Computed values

ordered Cd$_{0.5}$Mg$_{0.5}$S$_{0.5}$Se$_{0.5}$ (No. 156) by B3LYP -> computed bandgap 2.60 eV
ZrHf$_2$SiS$_8$ (No. 8) by HSE06@PBE -> computed E$_g$ (direct) 1.964 eV
Hg$_3$PSb (No. 25) by DFT (PBEsol) -> density 9.326 g/cm³, mean nearest-neighbour distance 2.718 Å, cell length a 4.347 Å, unit-cell edge length b 4.546 Å, c 6.798 Å, mean first-shell distance at the Hg site 2.986 Å
ReMoP$_2$Cl$_2$ (No. 187), at 3 GPa by PBE+D3(BJ) -> volume change -4.090 %
SnBi2Te4, sheet, on the lattice of GeBi2Te4 by PET-MAD-S 1.6 (machine-learned potential) -> min. optical phonon freq. at Γ (imag. as negative) 25.87 1/cm
AlGaInN$_3$ (No. 156), biaxial ε$_∥$ = -1.5%, (11$\bar{2}$0) plane by DFT (PBE) -> cell length a 3.048 Å, c 7.494 Å, density 6.901 g/cm³, mean nearest-neighbour distance 2.109 Å, shortest In–neighbor distance in the first coordination shell 2.277 Å, d$_{max}$ from In to its first coordination shell 2.286 Å
Ti$_4$NbZr$_3$Si$_8$ (No. 25) by MACE-MPA-0 (machine-learned potential) -> min. optical phonon freq. at Γ (imag. as negative) -52.69 1/cm
ordered K$_{0.5}$Li$_{0.5}$HTe (No. 6), [001] axis strained uniaxially by +0.8% by optB88-vdW -> hole effective mass (harmonic mean over directions) 0.796 mₑ